low-density a-InGaZnO4 model with ρ = 4.75 g·cm⁻³, O atom (bonded to 1 In and 2 Ga; 3.51 Å from the defect) at interstitial H (charge -1; as H on metal; nearest metals Zn at 1.7 Å, In at 2.1 Å, Zn at 2.9 Å, In at 2.9 Å and Ga at 3.3 Å) by DFT-r2SCAN (remark: such values missed their lab check; a learned potential made the glass; usually not the lowest form at this charge) -> quadrupole coupling C_Q of ¹⁷O 5.58 MHz, field-gradient asymmetry η 0.52